crystal; space group; case; theory; E_form [eV]
FeNiPt6; P4/mmm, tetragonal; neutral vacancy on the Ni sublattice (VNi), nickel chemical potential at its upper limit; DFT-r2SCAN; 0.71
Pd3Zn; Pm-3m, cubic; neutral vacancy on the Zn sublattice (VZn), zinc chemical potential at its upper limit; DFT-r2SCAN; 2.49
Hg2STe; I-42d, tetragonal; neutral vacancy on the Hg sublattice (VHg), mercury chemical potential at its upper limit; r²SCAN+rVV10; 1.24
rhombohedral Bi2Te3; -; neutral vacancy on the Te sublattice (VTe), tellurium chemical potential at its upper limit; r²SCAN+rVV10; 1.81
AgGaSe4Zn2; I-42m, tetragonal; neutral vacancy on the Ag sublattice (VAg), silver chemical potential at its upper limit; r²SCAN+rVV10; 0.86
In2N3Ti5; R-3m, rhombohedral; neutral vacancy on the In sublattice (VIn), indium chemical potential at its upper limit; DFT-r2SCAN; 1.72
LaY; R3m, rhombohedral; neutral vacancy on the Y sublattice (VY), yttrium chemical potential at its upper limit; DFT-r2SCAN; 1.76
CuN4Ti6; Cmcm, orthorhombic; neutral vacancy on the N sublattice (VN), nitrogen chemical potential at its upper limit; DFT-r2SCAN; 3.80
Cu2Hf3Se8Tl2; C2/m, monoclinic; neutral vacancy on the Hf sublattice (VHf), hafnium chemical potential at its upper limit; r²SCAN+rVV10; 5.37
CdCs2SnTe4; I-42m, tetragonal; neutral vacancy on the Te sublattice (VTe), tellurium chemical potential at its upper limit; r²SCAN+rVV10; 1.42
Al4C6Hf3; R-3m, rhombohedral; neutral vacancy on the C sublattice (VC), carbon chemical potential at its upper limit; DFT-r2SCAN; 0.11
Bi3O2Se3; I4/mmm, tetragonal; neutral vacancy on the Bi sublattice (VBi), bismuth chemical potential at its upper limit; r²SCAN+rVV10; 1.87